Q: What does HSE06+D3(BJ) give for monoclinic tantalum cobalt sulfide TaCoS2 (P21/c) (at 6 GPa)?
A: The magnetic moment per atom is 0.26 μB per atom.

Q: What does SOGGA give for hexagonal vanadium nickel silicide VNiSi (P-62m) (remark: not the ground state)?
A: The magnetic moment per atom is 0.17 μB per atom.

Q: What does B3PW91 give for rhombohedral silver ruthenium bromide Ag2RuBr6 (R-3)?
A: The magnetic moment per atom is 0.22 μB per atom.

Q: What does PBEsol give for trigonal neptunium hydride NpH3 (P-3m1) (under biaxial strain of +1.2% in the (0001) plane)?
A: The magnetic moment per atom is 0.00 μB per atom.